First-principles data

With r²SCAN+rVV10, we obtain for sodium hexachlorohafnate (space group P2₁/c) a density of 3.33 g/cm³, an energy above competing phases of -38 meV/atom and a cohesive energy of 4.07 eV/atom.
Calculations on BaGa₂SiTe₆ (space group C2) (no spin) with r²SCAN+rVV10 yield a density of 5.07 g/cm³ and a cohesive energy of 3.46 eV/atom.
With r²SCAN, we obtain for BaZn₂O₃ (space group Cmc2₁) a density of 5.87 g/cm³, an energy above competing phases of 8 meV/atom and a cohesive energy of 4.30 eV/atom.
Measurements on TiO2 (Pbcn) find a density of 4.329 g/cm³ (TiO2 II (α-PbO2 type)). Measurements on TiO2 (phase not stated) find a cohesive energy of 456 kcal/mol, or 6.59 eV per atom (total bonding energy per mole of formula units). With r²SCAN, we obtain for titania-II (space group Pbcn) a density of 4.33 g/cm³, an energy above competing phases of 8 meV/atom and a cohesive energy of 6.76 eV/atom.
Experiment gives NiSe2 (Pa-3) a density of 6.7948 g/cm³ (300 K). With r²SCAN+rVV10, we obtain for pyrite-type NiSe2 (space group Pa-3) a density of 6.69 g/cm³, an energy above competing phases of -42 meV/atom, a cohesive energy of 3.78 eV/atom and a states at Fermi level of 0.18 per eV per atom.
As measured, GeO2 (P42/mnm) has a density of 6.239 g/cm³ (tetragonal, 298 K) and a cohesive energy of 340.9 kcal/mol (rutile). With r²SCAN, we obtain for rutile germania a density of 6.22 g/cm³, an energy above competing phases of -472 meV/atom and a cohesive energy of 5.00 eV/atom.
Measurements on ThO2 (Fm-3m) find a density of 9.9 g/cm³ and a cohesive energy of 8.022 eV per atom (heats of formation). With r²SCAN+rVV10, we obtain for thoria (space group Fm3̄m) a density of 10.05 g/cm³ and a cohesive energy of 8.27 eV/atom.
With r²SCAN+rVV10, we obtain for LaMg3P3 (space group Pnma) a density of 3.27 g/cm³, an energy above competing phases of 41 meV/atom and a cohesive energy of 3.96 eV/atom.
Calculations on CaTbAl₄ (space group R3̄m) with BEEF-vdW yield a density of 4.10 g/cm³ and a states at Fermi level of 0.51 per eV per atom.
Measurements on MgCl2 (R-3m) find a density of 2.316 g/cm³ (293 K) and a cohesive energy of 1032.4 kJ/mol (298 K). Calculations on alpha-magnesium dichloride (space group R3̄m) with r²SCAN+rVV10 yield a density of 2.38 g/cm³, an energy above competing phases of -1445 meV/atom and a cohesive energy of 3.71 eV/atom.
Calculations on PtPb (space group P63/mmc) with r²SCAN+rVV10 yield a density of 15.22 g/cm³, an energy above competing phases of -67 meV/atom, a cohesive energy of 4.90 eV/atom and a states at Fermi level of 0.45 per eV per atom.
With r²SCAN+rVV10, we obtain for ThAu₂ (space group P6/mmm) a density of 15.51 g/cm³, an energy above competing phases of -66 meV/atom, a cohesive energy of 5.45 eV/atom and a states at Fermi level of 0.51 per eV per atom.
Calculations on CrOF (space group P2₁/m) with r²SCAN+U+rVV10 yield a density of 4.24 g/cm³ and an energy above competing phases of 194 meV/atom.
With r²SCAN, we obtain for Co₂Ni₃Al₄ (space group Cmmm) a density of 6.35 g/cm³, an energy above competing phases of 21 meV/atom, a cohesive energy of 4.75 eV/atom and a states at Fermi level of 0.42 per eV per atom.
With r²SCAN, we obtain for BaCuBi (space group P6₃/mmc) a density of 7.34 g/cm³, an energy above competing phases of 52 meV/atom, a cohesive energy of 3.41 eV/atom and a states at Fermi level of 0.03 per eV per atom.
With r²SCAN, we obtain for LaHo2Ni2 (space group C2/m) a density of 8.45 g/cm³ and a states at Fermi level of 0.911 per eV per atom.
In experiments on InF3 (R-3c), the density is 4.39 g/cm³ (hexagonal, 298 K) and the cohesive energy is 4.31 eV per atom (heats of formation). With r²SCAN+rVV10, we obtain for InF3 (space group R-3c) a density of 5.11 g/cm³, an energy above competing phases of 9 meV/atom and a cohesive energy of 4.16 eV/atom.
When BiCu3S3 (phase not stated) is measured, the density is 5.9 g/cm³ (synthetic, fused; specific gravity). With r²SCAN, we obtain for BiCu₃S₃ (space group R3m) a density of 6.38 g/cm³, a cohesive energy of 3.51 eV/atom and a states at Fermi level of 0.025 per eV per atom.
Calculations on LiAcRh₄ (space group P6̄m2) with r²SCAN yield a density of 10.23 g/cm³, a cohesive energy of 4.84 eV/atom and a states at Fermi level of 0.924 per eV per atom.
With vdW-DF-cx, we obtain for Cd₃O(OH)₄ (space group R3̄m) a density of 5.68 g/cm³ and an energy above competing phases of 20 meV/atom.
Calculations on skutterudite NdPt₄Ge₁₂ with r²SCAN yield a density of 9.23 g/cm³, an energy above competing phases of 31 meV/atom and a states at Fermi level of 0.53 per eV per atom.
Calculations on cesium tetrafluoroaluminate (space group P6̄2m) with r²SCAN yield a density of 4.07 g/cm³, an energy above competing phases of -15 meV/atom and a cohesive energy of 4.95 eV/atom.
With r²SCAN+rVV10, we obtain for ThPtGe₂Si (space group I4mm) a density of 10.56 g/cm³, an energy above competing phases of 122 meV/atom, a cohesive energy of 5.78 eV/atom and a states at Fermi level of 0.32 per eV per atom.
Calculations on BaHfN2 (space group P4/nmm) with PBEsol yield a density of 8.15 g/cm³.
With PBE, we obtain for BaScSn (space group P4/nmm) a density of 4.83 g/cm³, an energy above competing phases of 36 meV/atom, a cohesive energy of 3.64 eV/atom and a states at Fermi level of 0.99 per eV per atom.
Calculations on CaZnO₂ (space group Pnma) with r²SCAN yield a density of 4.80 g/cm³, an energy above competing phases of 34 meV/atom and a cohesive energy of 4.70 eV/atom.
With PBE, we obtain for BaAg2As2 (space group I4/mmm) a density of 6.97 g/cm³, an energy above competing phases of 1 meV/atom, a cohesive energy of 3.08 eV/atom and a states at Fermi level of 0.42 per eV per atom.
With r²SCAN, we obtain for InTaN₂ (space group R3̄m) a density of 9.48 g/cm³, a cohesive energy of 5.75 eV/atom and a states at Fermi level of 0.061 per eV per atom.
Calculations on Cs₂CuHS₂ (space group P2₁/m) with r²SCAN+rVV10 yield a density of 3.52 g/cm³, an energy above competing phases of 35 meV/atom and a cohesive energy of 3.26 eV/atom.
Measurements on La2Ti2O7 (P21) find a density of 5.6 g/cm³. With LDA, we obtain for lanthanum dititanate (space group Fd3̄m) a density of 5.94 g/cm³.
With r²SCAN+rVV10, we obtain for BiCdSbO₆ (space group P312) a density of 7.48 g/cm³, an energy above competing phases of 75 meV/atom and a cohesive energy of 3.95 eV/atom.
Calculations on Th₃N₃H₂ (space group R3m) with r²SCAN+rVV10 yield a density of 9.87 g/cm³, a cohesive energy of 6.26 eV/atom and a states at Fermi level of 0.24 per eV per atom.